Calculated properties

- AlGaO3 [R-3], -3% uniaxial deformation along [11-20]: MACE-MPA-0 (machine-learned potential) E(ε) − E(0) 8.426 meV/atom, uniaxial tensile stress (negative in compression) -9.498 GPa
- SnMg8SiGe2 [I4/mmm]: PET-OMat-S (machine-learned potential) minimum optical phonon frequency ω_min at the Γ point (imaginary modes negative) 99.16 1/cm